With DFT-PBEsol, we obtain for CsRbSnI6 (space group F-43m) (remark: doubtful) a Voigt–Reuss–Hill shear modulus of 3.06 GPa, an E_VRH of 8.45 GPa and a polycrystalline Poisson's ratio ν (Hill average) of 0.381. Calculations on AuCu2Bi3 (space group P-3m1) with DFT-PBE yield an electronic density of states near the Fermi level (within about 0.4 eV) of 0.462 states/eV per atom. Calculations on Ta2CAl (space group R-3m) with DFT-PBEsol yield an electronic density of states near the Fermi level (within about 0.2 eV) of 0.647 states/eV per atom and a mean carrier speed at the Fermi energy of 4.065 10⁵ m/s. With DFT-PBE, we obtain for Ni3Fe4Pd2Co3 (space group P321) an atomic volume of 12.1 Å3/atom. Calculations on a slab model of the (001) surface of FeCo3 (~8 Å slab cut parallel to the {111} planes of the cubic parent structure) with vdW-DF-cx yield an electronic density of states near the Fermi level (within about 0.2 eV) of 1.104 states/eV per atom, a spin polarization P close to the Fermi level of -62.57 % and a maximum spin magnetic moment on a single atom of 2.710 μ_B. Calculations on the (100) surface of Co2GeSi (space group P21) (13.5 Å film) with DFT-PBEsol yield a ⟨d_NN⟩ of 2.315 Å, a film thickness t from the outermost nuclear positions of 12.13 Å and a shortest interatomic distance of 2.261 Å. Calculations on the (110) surface plane of CdSiBi2 (space group I-42d) (film thickness 4.6 Å) with DFT-PBE (remark: doubtful: it includes the strain energy of another functional's geometry) yield a surface energy of 0.32 J/m². Calculations on the (110) surface plane of ZrGeTe4 (space group Cmc21) (film thickness 7.7 Å) with HSE06@PBE yield a calculated minimum vertical band gap of 1.226 eV. With MS2, we obtain for a neutral Cu_{i} center in ordered ZnS0.5Se0.5 (space group P3m1) (36-atom supercell at +1% (0001) epitaxial strain) a calculated maximum bandgap in the neighbourhood of the Fermi energy of 1.403 eV and a calculated energy of the lowest unoccupied state relative to the highest occupied state of 0.000 eV. With PW91, we obtain for the (101) surface plane of KFe2As2 (space group I4/mmm) (film thickness 3.6 Å) a net magnetization of 0.87 μ_B/atom. With DFT (LDA), we obtain for TiTaSi4 (space group C2/m) (remark: doubtful: it includes the strain energy of another functional's geometry) an enthalpy of formation of -0.52 eV atom⁻¹. Calculations on Mg substituting for Ga (next to 1 As and 3 Sb) in Ga2AlAs2Sb (space group P3m1) (1 in 8) with DFT-PBEsol (remark: doubtful) yield a net magnetic moment of the simulation cell (spin only) of 0.115 μ_B and a maximum spin magnetic moment on a single atom of 0.031 μ_B.